With HSE03, we obtain for a nanosheet of ordered GaSe$_{0.5}$S$_{0.5}$ (+1% in-plane biaxial strain) (remark: doubtful) an ionization potential (IP) of 6.56 eV. Calculations on a nanosheet of ZrSnSe$_{4}$ (-1.5% in-plane biaxial strain) with HSE06 yield an ionization potential (IP) of 6.26 eV. Calculations on a nanosheet of hafnium(IV) selenide (HfSe$_{2}$) with HSE06 yield an ionization potential (IP) of 5.97 eV. Calculations on a sheet of SnMgO2 with HSE06@PBE yield an ionization potential (IP) of 5.74 eV. Calculations on a 2D form of AlCl3 (+3% in-plane biaxial strain) with PW91 yield an ionization potential (IP) of 8.13 eV. With PBE+D3(BJ), we obtain for a nanosheet of ordered AlTe$_{0.25}$Se$_{0.5}$S$_{0.25}$ (remark: doubtful) an ionization potential (IP) of 5.53 eV. Calculations on a nanosheet of tungsten(IV) sulfide (WS$_{2}$) with PBEsol yield an ionization potential (IP) of 5.74 eV. Calculations on a nanosheet of molybdenum(IV) telluride (MoTe$_{2}$) (uniaxial strain ε$_{yy}$ = +3%, y in-plane and ⊥ shortest lattice vector) with LDA yield an ionization potential (IP) of 5.17 eV. Calculations on a sheet of ZrSSe with WC yield an ionization potential (IP) of 5.74 eV. With r2SCAN, we obtain for a sheet of HfMoS4 an ionization potential (IP) of 6.32 eV. With PBEsol, we obtain for a nanosheet of ordered W$_{0.5}$Mo$_{0.5}$O$_{3}$ (remark: doubtful) an ionization potential (IP) of 8.21 eV. With HSE06@PBE, we obtain for a sheet of Mo2S3Te (+3% biaxial strain in its plane) an ionization potential (IP) of 5.47 eV. Calculations on a sheet of GeSb2Te4 (on the lattice of SnSb2Te4) with HSE06 (remark: doubtful: the step to a band edge, which was taken from another method's bands, may not hold here) yield an ionization potential (IP) of 5.20 eV. With PBE+D3(BJ), we obtain for a sheet of Sn3S4Se2 an ionization potential (IP) of 6.13 eV. Calculations on a nanosheet of ordered TiCl$_{1.5}$Br$_{1.5}$ (+1% in-plane biaxial strain) with PBE+rVV10L (remark: doubtful) yield an ionization potential (IP) of 5.08 eV. Calculations on a sheet of In2TeSe with HSE06@PBE (remark: doubtful) yield an ionization potential (IP) of 5.66 eV. Calculations on a nanosheet of ScTeCl (uniaxial strain ε$_{yy}$ = +3.6%, y in-plane and ⊥ shortest lattice vector) with PBE yield an ionization potential (IP) of 6.89 eV. With HSE06+D3(BJ), we obtain for a nanosheet of ordered In$_{0.5}$Ga$_{0.5}$Se (uniaxial strain ε$_{yy}$ = +0.8%, y in-plane and ⊥ shortest lattice vector) (remark: doubtful: the step to a band edge, which was taken from another method's bands, may not hold here) an ionization potential (IP) of 6.32 eV. Calculations on a nanosheet of ordered In$_{0.5}$Ga$_{0.5}$S (at the lattice parameters of InGaSe$_{2}$) with r2SCAN+D4 (remark: doubtful) yield an ionization potential (IP) of 6.43 eV. Calculations on a sheet of InTe (on the lattice of InSe) with PBEsol yield an ionization potential (IP) of 4.79 eV. Calculations on a sheet of Sb2Te3 (-3% biaxial strain in its plane) with PBEsol yield an ionization potential (IP) of 4.57 eV. Calculations on a sheet of HfZrS4 with LDA yield an ionization potential (IP) of 6.73 eV. Calculations on a sheet of Sn2S3Se (+6% uniaxial strain along a shortest lattice vector) with LDA yield an ionization potential (IP) of 6.74 eV. Calculations on a nanosheet of PbSn$_{3}$O$_{4}$ with PBE (remark: doubtful) yield an ionization potential (IP) of 4.65 eV.